Simulation summary

[PET-OMat-S (machine-learned potential)] NbMoAl (Imma): volume per atom = 16.6 Å3/atom
[r2SCAN-L] Sc2ZrGaC (P4/mmm): volume per atom = 17.8 Å3/atom
[HSE06] Hf2RuN3 (Immm): volume per atom = 11.0 Å3/atom
[r2SCAN] CuAl2SeTe3 (P1): volume per atom = 28.2 Å3/atom